compound & symmetry & system & method & remark & result \\
\hline
InRh2Ta2Sb & I-42d & positive charge carriers (holes) & r2SCAN with spin–orbit coupling & The undoped crystal's own electrons and holes change the coefficient by 10 μV/K or more up to 10¹⁹ per cm³ at 900 K, and the second set's often at heavier doping and lower temperature too. Those values hang on the gap, and on giving electrons and holes the same relaxation time. HSE06 gives these bands a gap of 1.21 eV & Seebeck coefficient at 900 K (doping 1e+18 per cm³) 202 μV/K; Seebeck coefficient at 900 K (doping 1e+19 per cm³) 492 μV/K; Seebeck coefficient at 900 K (doping 1e+20 per cm³) 314 μV/K; Seebeck coefficient at 900 K (doping 1e+21 per cm³) 159 μV/K \\
AgZnAlF6 & P-31c & electrons & r2SCAN with spin–orbit coupling & - & Seebeck coefficient at 900 K (doping 1e+18 per cm³) -558 μV/K; Seebeck coefficient at 900 K (doping 1e+19 per cm³) -361 μV/K; Seebeck coefficient at 900 K (doping 1e+20 per cm³) -178 μV/K \\
La2ZnO4 & C2/m & electrons & r2SCAN with spin–orbit coupling & - & Seebeck coefficient at 900 K (doping 1e+18 per cm³) -566 μV/K; Seebeck coefficient at 900 K (doping 1e+19 per cm³) -369 μV/K; Seebeck coefficient at 900 K (doping 1e+20 per cm³) -182 μV/K; Seebeck coefficient at 900 K (doping 1e+21 per cm³) -39 μV/K \\
NaZnP & P4/nmm & electrons & HSE06 with spin–orbit coupling & - & Seebeck coefficient at 900 K (doping 1e+18 per cm³) -576 μV/K; Seebeck coefficient at 900 K (doping 1e+19 per cm³) -380 μV/K; Seebeck coefficient at 900 K (doping 1e+20 per cm³) -204 μV/K; Seebeck coefficient at 900 K (doping 1e+21 per cm³) -124 μV/K \\